Formula	Symmetry	Method	Result
Au₃Bi₂K₃	R-3m	r2SCAN+rVV10	elastic shear modulus 11.9 GPa; Young's modulus 30.7 GPa; Poisson's ratio 0.29; D_calc 7.78 g/cc; modulus of hydrostatic compression 24.3 GPa; elastic anisotropy index Aᵁ 0.91
O₁₁SrV₆	Cc	r2SCAN+U	number of 3d electrons per vanadium atom in filled states 3.1; mean energy of the filled vanadium 3d states measured from the valence band edge -3.09 eV; number of 2p electrons per oxygen atom in filled states 5.0; mean energy of the filled oxygen 2p states measured from the valence band edge -4.59 eV